DFT results

1. reaction Ir(C2H4)2(Cp)* → Ir(cyclo[CCHCHCHCH])(C2H4)2* + H* on Ir(211) precovered with 7.7 CO per nm², 1.82 nm² cell: harmonic transition-state theory on optB88-vdW//rev-vdW-DF2 (remark: the same calculation in rev-vdW-DF2 missed its lab check on clean surfaces' barriers; the barrier may be far too high, as the top wasn't joined to the reactant; no saddle, as the path falls straight to the products; may be too fast, as any rise to the separated fragments isn't counted) log₁₀ of the forward rate constant k_f (s⁻¹) at 200 °C -0.2, log₁₀ of the forward rate constant k_f (s⁻¹) at 300 °C 2.0, log₁₀ of the forward rate constant k_f (s⁻¹) at 400 °C 3.5
2. the reaction (CH3)3CNH2* → CH3C(CH2)(CH3)NH2* + H* on Ru(0001) precovered with 1.3 PhEt per nm², 1.59 nm² cell, PhEt: ethylbenzene: harmonic transition-state theory on RPBE//rev-vdW-DF2 (remark: may be too fast, as any rise to the separated fragments isn't counted) log₁₀ of the forward rate constant k_f (s⁻¹) at 200 °C 1.4, log₁₀ of the forward rate constant k_f (s⁻¹) at 300 °C 3.3, log₁₀ of the forward rate constant k_f (s⁻¹) at 400 °C 4.6